Simulation summary

Within DFT (LDA), Sn substituting for Al (next to 3 As and 1 P) in Al3PAs2 (P3m1) (16.7% Sn) is found to have a calculated widest gap near the Fermi level of 0.620 eV and a calculated gap between filled and empty levels of 0.000 eV.